InGaZnO₄ (space group R3m) doped with 1.4×10²¹ cm⁻³ Ti on 11.1% of the Zn sites (Ga/Zn layer-ordered crystal, periodic neutral dopants, pristine r2SCAN cell, no SOC) was studied in LAK on r2SCAN geometries (remark: not checked against measurements), where its magnetic moment per dopant equals 0.88 μB, its magnetic moment on Ti equals 0.77 μB and its magnetic moment on Ti's neighbors equals -0.02 μB.
Within LAK on r2SCAN+rVV10 geometries, chlorine-doped 2H-MoSe₂ (P63/mmc) at a doping concentration of 2.0×10²¹ cm⁻³ (6.25% of Se sites) (neutral dopants periodically arranged in the layered bulk, cell fixed to the undoped r2SCAN+rVV10 one, spin-orbit interaction omitted) (remark: not checked against measurements; its carriers are neither clearly free nor bound) is found to have a magnetic moment per dopant of 0.99 μB, a magnetic moment on Cl of 0.04 μB and a magnetic moment on Cl's neighbors of 1.29 μB.
indium-doped 4H-SiC (P6_3mc) containing 1.3×10²¹ cm⁻³ of substitutional In_C (2.78% of that sublattice) (neutral dopant in a periodic supercell, hexagonal site with 4 Si neighbors, undoped r2SCAN lattice parameters, 3m site symmetry, without SOC) was studied in LAK on r2SCAN geometries (remark: not checked against measurements; another form is close in energy, and other methods may prefer it), where its magnetic moment per dopant equals 0.98 μB, its magnetic moment on In equals 0.28 μB and its magnetic moment on In's neighbors equals 0.18 μB.
Within TASK on r2SCAN geometries, nitrogen-doped 4H-SiC (P6_3mc) containing 1.0×10²¹ cm⁻³ of substitutional N_Si (2.08% of that sublattice) (neutral dopant in a periodic supercell, hexagonal site with 4 C neighbors, undoped r2SCAN lattice parameters, 3m site symmetry, without SOC) (remark: not checked against measurements; another form is close in energy, and other methods may prefer it) is found to have a magnetic moment per dopant of 1 μB, a magnetic moment on N of 0.26 μB and a magnetic moment on N's neighbors of 0.28 μB.
Within HSE06 on r2SCAN geometries, N-doped Si (Fd-3m, 3.12 at.% substitutional N, 1.5×10²¹ cm⁻³) (periodic dopant array, charge state q = 0, cell fixed to the undoped r2SCAN lattice, local symmetry 3m, no SOC) (remark: not checked against measurements; another form is close in energy, and other methods may prefer it) is found to have a magnetic moment per dopant of 1 μB, a magnetic moment on N of 0.06 μB and a magnetic moment on N's neighbors of 0.23 μB.
β-phase Ga₂O₃ (C2/m) at a doping level of 3.2×10²¹ cm⁻³ (W substituting for 8.33% of the Ga atoms) (uncharged dopants in a regular array, each next to 6 oxygen atoms, r2SCAN lattice as before doping, mirror-only site symmetry, SOC ignored) was studied in TASK on r2SCAN geometries (remark: not checked against measurements), where its magnetic moment per dopant equals 3 μB, its magnetic moment on W equals 2.41 μB and its magnetic moment on W's neighbors equals 0.01 μB.
Within TASK on r2SCAN+rVV10 geometries, 2H-MoSe₂:Re (P63/mmc, [Re] = 3.2×10²⁰ cm⁻³, 2% of Mo sites) (neutral dopants periodically arranged in the layered bulk, cell fixed to the undoped r2SCAN+rVV10 one, spin-orbit interaction omitted) (remark: not checked against measurements; its carriers are neither clearly free nor bound) is found to have a magnetic moment per dopant of 0.65 μB, a magnetic moment on Re of 0.25 μB and a magnetic moment on Re's neighbors of 0.00 μB.
Within HSE06 on r2SCAN geometries, InGaZnO₄ (space group R3m) doped with 3.1×10²¹ cm⁻³ Nb on 25% of the Zn sites (Ga/Zn layer-ordered crystal, periodic neutral dopants, pristine r2SCAN cell, no SOC) (remark: not checked against measurements) is found to have a magnetic moment per dopant of 2.07 μB, a magnetic moment on Nb of 1.52 μB and a magnetic moment on Nb's neighbors of 0.06 μB.